Calculated properties

HSE06 at r²SCAN's lattice gives Sn on In's site next to interstitial H in CuAu-I ordered InGaAs2 [P-4m2] (In and Ga in alternate (001) planes (the real alloy is mostly random), charge 0, Cs symmetry, local vibrational mode: the 3rd highest of 3, a bend or wag of H across its bond to Sn) a harmonic frequency calculated in the 64-atom host supercell with one k-point of 672 cm⁻¹.
PBEsol on r²SCAN geometries gives Ag on Ta's site in amorphous Ta39Al14N47 (mean over sites) (remark: not checked against measurements; a learned potential made the glass) a substitution energy relative to bulk Ag and bulk Ta of 2.86 eV.
rev-vdW-DF2 predicts that SiF4 adsorbed on Si-terminated Mo3Si(110) precovered with 14.8 Si per nm² (1.35 nm² cell) (remark: the layer has a lower arrangement that the search missed) has a r_max(F–Si), adsorbate-internal bonds of 1.58 Å.
DFT (r2SCAN) predicts that an O atom (bonded to 2 Ga and 1 Zn; 3.04 Å from the defect) at an O vacancy with one H 2.6 Å away (charge -1; as H on metal; the missing O was bonded to 3 In; the metals nearest to the vacant site are In at 1.5 Å, In at 2.0 Å, In at 2.3 Å, Ga at 3.1 Å and Zn at 3.2 Å) in amorphous oxide with a metal composition of In:Ga:Zn = 2:3:1 (remark: not checked against measurements; a learned potential made the glass; metals trap two of the electrons, and in HSE06 such forms are almost never as stable as charge +1; without the cell's charged background, about 0.2 eV higher per unit of positive charge; with the core hole its sign may differ) has an initial-state ΔBE(O 1s) vs. the O mean in the defect-free film of -0.44 eV and an O 1s binding energy shift in the initial-state approximation, relative to the same atom without the defect of 0.07 eV.
rev-vdW-DF2 predicts that an ordered monolayer of the silanetriol C11H27NO3Si (O-H* + R-Si(OH)3 → O-Si(OH)2R* + H2O, R = 11-aminoundecyl) on 4H-SiC(0001), with one OH on each top Si atom (3.49 molecules per nm², 2 per cell) (remark: not checked against measurements; on the hexagonally stacked one of this polytype's two terraces; the silanes aren't cross-linked) has a reaction energy per molecule relative to the uncoated surface and gas-phase molecules (negative = favorable) of -1.33 eV and a monolayer formation energy per unit area from the uncoated surface and the gas (negative if favourable) of -4.6 eV/nm².
r²SCAN+rVV10 predicts that the band of the twist of CH2 bonded to O and Ru (mixed with the rock of CH2 bonded to O and Ru; one mode per cell) at the reacting site after the step OMe* → H2C=O* + H* (earlier: OMe is adsorbed alone) on bare Ru(0001) (1.0 nm² cell) (remark: the product may have lower forms) has a weight of the assigned motion in the band of 64 %.
hybrid DFT (HSE06) gives H_i near the Al2O3/InAs(001) interface with In termination (4.5 Å into the amorphous Al2O3 from interface 2, the lower cation-terminated (001) face of InAs against Al2O3, bonded to 1 O at charge +1, bonded to 2 Al at charge -1) (remark: one site in one model; one charge is only metastable; includes a wider rearrangement of the stack; not converged with the cell's size; its depth differs with its charge; this method missed its lab check) a (+1/-1) charge transition level above the VBM of InAs of 1.92 eV, a CTL (+1/-1) depth below the InAs CBM of -1.68 eV, a defect level (+1/-1) above EV of a-Al2O3 of 3.96 eV and a separation between the amorphous Al2O3 conduction-band edge and the +1/-1 trap level, EC − Et of 1.48 eV.
DFT (PBEsol) predicts that the tetragonal (P42/nmc) phase of ZrO2 with cation-site Sc on 3.12% of cation sites and anion-site Cl on 1.56% of anion sites (stress-free, one quasi-random Zr31ScO63Cl cell) (remark: the same calculation in r2SCAN+rVV10 missed its lab check) has an energy relative to the polar o-phase (Pca2_1) of 37.6 meV per formula unit.
BEEF-vdW on rescaled rev-vdW-DF2 geometries predicts that N diffusion into the Al-terminated Al3Ti(110) surface (the most weakly bound atom of an adsorbed layer of 10.0 N atoms/nm² (7 per cell), with the others left on the surface, from its most stable site on the surface to that up to 2.15 Å deep) (remark: not checked against measurements; the layer reconstructs the surface, and other reconstructions may be lower; metastable, as a structure with a displaced host atom lies over 1 eV lower; the highest saddle may be that of a move along the surface; the saddle leads to a state with a displaced host atom; not the effective barrier, as the route passes a lower minimum that would trap the atom) has a transition-state energy relative to the initial state, excluding zero-point energy of 0.20 eV.
PBEsol with a finer k-mesh on r²SCAN+rVV10 geometries predicts that WZ ZnO(0001) between (0001)-oriented rhenium plates with no voltage across them (8 cation planes thick, hcp Re strained to fit the film, single domain) (remark: the same calculation in HSE06 missed its lab check; an interface reacted; a band edge is near the Fermi level in r2SCAN+rVV10, so carriers may spill into the film) has a conduction-band offset from the electrode Fermi level (P away from the interface) of -0.92 eV, an electron barrier height for polarization directed toward the interface of -0.20 eV, a hole barrier height for polarization directed away from the interface of 1.63 eV and a p-type SBH (polarization into the interface) of 0.91 eV.
BEEF-vdW on rev-vdW-DF2 geometries predicts that an ordered monolayer of the thiol C11H25NS (R-SH → RS* + ½ H2, R = 11-aminoundecyl) on clean cobalt (0001) surface (remark: this kind of calculation missed its lab check) has an optimal packing density among 3.81, 4.76 and 5.44 (lowest energy per molecule) of 3.81 molecules/nm².
RPBE gives Si diffusion along the bcc-W Σ13 (431)[-111] symmetrical tilt grain boundary (remark: the same calculation in r2SCAN missed its lab check) a migration barrier of the Si_W–V_W complex in the [-111] direction of 1.69 eV, a migration barrier of the Si_W–V_W complex in the [2-57] direction of 2.02 eV, a silicon interstitial or interstitialcy migration barrier in the [-111] direction of 0.81 eV and a silicon interstitial or interstitialcy migration barrier in the [2-57] direction of 3.31 eV.